compound; case; functional; remark; result
OH-terminated amorphous HfO2 (6.7 OH nm⁻²); "reaction O-H* + HfCp(OMe)3 → O-Hf(OMe)3* + CpH (HfCp(OMe)3 = (cyclopentadienyl)trimethoxohafnium) at a full inhibitor layer of butanethiol (bound by BuSH + OH* → C4H9S* + H2O; 3.3 per nm²), 1.19 nm² cell, gas at 10 Pa"; transition-state theory on r²SCAN+rVV10; "not checked against measurements; one patch of a glass that a learned potential made; with estimated vibrations"; "log₁₀ of the Arrhenius prefactor for the surface reaction starting from the adsorbed state, in s⁻¹, at 250 °C 7.3; common logarithm of the forward reaction rate coefficient (per second, from the adsorbed state) at 250 °C -6.1"
bare TiN(100); "reaction [C6H5N]H* + Si2Cl6 → [C6H5N]Si(SiCl3)Cl2* + HCl at a full inhibitor layer of aniline (bound by aniline → C6H6N* + ½ H2; 4.5 per nm²), less one molecule per cell,, 1.78 nm² cell"; optB88-vdW//r²SCAN+rVV10; not checked against measurements; E(separated products) − E(separated reactants) 1.04 eV